## low-density non-crystalline InGaZnO4 (mass density 4.75 g/cm³), O atom (bonded to 1 In and 2 Zn; 3.30 Å from the defect) at an O vacancy (charge 0; the missing O was bonded to 3 In and 1 Ga; nearest metals In at 1.6 Å, In at 2.2 Å, In at 2.5 Å, Ga at 2.6 Å and Zn at 3.4 Å)
HSE06 on r2SCAN geometries results
remark: such values missed their lab check; a learned potential made the glass
C_Q(¹⁷O): 5.15 MHz